Computed values

Compound, Space group, Theory, Result
Cr1 Gd1 O4, No. 98, r2SCAN+U, Gd RMS displacement per axis at 298 K 0.070 Å; Cr RMS displacement per axis at 298 K 0.068 Å; O RMS displacement per axis at 298 K 0.098 Å
Ga3 In2 P3 S3, No. 25, r²SCAN, In RMS displacement per axis at 298 K 0.107 Å; Ga RMS displacement per axis at 298 K 0.093 Å; P RMS displacement per axis at 298 K 0.089 Å; S RMS displacement per axis at 298 K 0.126 Å